DFT results

[vdW-DF2] intermetallic Hf5ScMn2Ru4 [I4/mmm, no. 139] (remark: doubtful: it includes the strain energy of another functional's geometry): mixing energy relative to Sc3MnRu2 and Hf3MnRu2 in the P4/mmm structure = -8.162 meV per atom